DFT results

BEEF-vdW predicts that hexagonal close-packed technetium has an incompressibility of 288 GPa. Experiment gives Tc (P63/mmc) a bulk modulus of 281 GPa (hcp, polycrystal, 298 K).